Crystal	Space group	Case	Functional	Remark	Result
Nb8AsP7	P1	neutral P vacancy (site 1 of 4), 32-atom cell	DFT-PBEsol	-	average nearest-neighbor outward relaxation at the defect site 0.011 Å; largest displacement of a host atom 0.051 Å
HfTa5C6	P-3m1, no. 164	neutral missing hafnium atom (VHf), 48 atoms per supercell	DFT-r2SCAN	-	average nearest-neighbor outward relaxation at the defect site 0.062 Å; largest displacement of a host atom 0.082 Å
Ca2Pd3Sb2	C2/m, no. 12	neutral antisite antimony on the calcium sublattice (SbCa), 28 atoms per supercell	DFT-r2SCAN	-	average nearest-neighbor outward relaxation at the defect site 0.031 Å; largest displacement of a host atom 0.322 Å
Cs2AgF5	P4/mmm, no. 123	neutral missing fluorine atom (VF) (5-fold site), 32 atoms per supercell	DFT-r2SCAN	-	average nearest-neighbor outward relaxation at the defect site -0.058 Å; largest displacement of a host atom 0.344 Å
ordered Ge0.625Si0.375	P-4m2, no. 115	neutral missing silicon atom (VSi) (next to 2 Ge and 2 Si), 32 atoms per supercell	DFT-r2SCAN	-	average nearest-neighbor outward relaxation at the defect site -0.123 Å; largest displacement of a host atom 0.242 Å
Y4AlSe2	P21/m, no. 11	neutral missing aluminum atom (VAl), 28 atoms per supercell	DFT-r2SCAN	-	average nearest-neighbor outward relaxation at the defect site -0.139 Å; largest displacement of a host atom 0.345 Å
Mn3Co8Si5	Pm-3m, no. 221	neutral antisite cobalt on the silicon sublattice (CoSi) (site 1 of 3), 32 atoms per supercell	DFT-r2SCAN	-	average nearest-neighbor outward relaxation at the defect site 0.012 Å; largest displacement of a host atom 0.012 Å
Si5C7	Pm, no. 6	neutral missing carbon atom (VC) (site 5 of 7), 24 atoms per supercell	DFT-r2SCAN	doubtful: the result may have an error that comes from the set-up or the analysis	average nearest-neighbor outward relaxation at the defect site 0.344 Å
ScNi4Ga	F-43m	neutral Ga vacancy, 24-atom cell	DFT-r2SCAN	-	average nearest-neighbor outward relaxation at the defect site -0.002 Å; largest displacement of a host atom 0.173 Å
Pb7SnS4Se4	P2/m, no. 10	neutral antisite selenium on the sulfur sublattice (SeS) (site 2 of 3), 32 atoms per supercell	DFT-r2SCAN	-	average nearest-neighbor outward relaxation at the defect site 0.054 Å; largest displacement of a host atom 0.057 Å
Ca3Ga5	P21/m	neutral Ca vacancy (next to 4 Ca and 11 Ga), 32-atom cell	DFT-r2SCAN	-	average nearest-neighbor outward relaxation at the defect site -0.036 Å; largest displacement of a host atom 0.128 Å
ordered Hf0.5Ti0.5NiSi	R3m, no. 160	neutral missing silicon atom (VSi) (4-fold site), 24 atoms per supercell	DFT-r2SCAN	-	average nearest-neighbor outward relaxation at the defect site 0.070 Å; largest displacement of a host atom 0.101 Å
ZrNi6Ge6	P-31m, no. 162	neutral missing germanium atom (VGe) (site 2 of 3), 39 atoms per supercell	DFT-PBEsol	-	average nearest-neighbor outward relaxation at the defect site 0.045 Å; largest displacement of a host atom 0.098 Å
Ca2AuO2Br	R-3m	neutral Au-on-Br antisite, 24-atom cell	DFT-r2SCAN	-	average nearest-neighbor outward relaxation at the defect site 0.004 Å; largest displacement of a host atom 0.010 Å
ordered In0.875Ga0.125Te0.375Se0.625	P3m1, no. 156	neutral missing selenium atom (VSe) (site 3 of 5), 48 atoms per supercell	r²SCAN+D3(BJ)	-	average nearest-neighbor outward relaxation at the defect site -0.334 Å; largest displacement of a host atom 0.522 Å
Y4PdGa12	Im-3m, no. 229	neutral missing yttrium atom (VY), 34 atoms per supercell	DFT-r2SCAN	-	average nearest-neighbor outward relaxation at the defect site -0.143 Å; largest displacement of a host atom 0.156 Å